ordered AlSe$_{0.5}$S$_{0.5}$ (P$\bar{6}$m2)
functional: rev-vdW-DF2
remark: without LO-TO splitting
highest Γ-point phonon frequency: 473 cm^-1

Ti$_3$Co$_2$Cu (P4/mmm)
functional: EAM (force field)
remark: without LO-TO splitting
highest Γ-point phonon frequency: 270 cm^-1